crystal, space group, system, theory, remark, result
CsHg, R-3m, -, "PBEsol, harmonic", -, "lowest optical phonon at Γ (negative if imaginary) by PBEsol 31 cm⁻¹; highest phonon at Γ without the LO shift by PBEsol 72 cm⁻¹; lowest phonon among the waves that double the cell (negative if imaginary) by PBEsol 5 cm⁻¹; most imaginary phonon (negative, or 0 if there is none) by PBEsol 0 cm⁻¹; top of the phonon spectrum by PBEsol 76 cm⁻¹; mean phonon frequency by PBEsol 43 cm⁻¹"
spinel CuRh2S4, Fd-3m, (100) surface, DFT (r2SCAN), "on the second side of (100), nearest to Rh and S", barrier to splitting gaseous H2 in r2SCAN 0.26 eV; barrier to splitting adsorbed H2 in r2SCAN 0.50 eV; transition-state energy for splitting H2 in r2SCAN 0.26 eV; energy of H2's fragments side by side in r2SCAN -0.41 eV
C in Al22Ga24In2N48 at +0.6% strain, -, -, "VASP (PBEsol, Makov-Payne)", -, (+/−) depth -0.312 eV; correlation energy U 0.702 eV; optical ionisation energy 0.726 eV
CsIrSi, P4/nmm, -, DFT (PBE), -, volume 35.8 Å³/atom